Calculated properties

Ba4MgS5 (R-3m) by DFT-r2SCAN => atomic volume 29.7 A^3/atom
In₃Ga₂As₄Sb (R3m) by DFT-r2SCAN => atomic volume 27.5 A^3/atom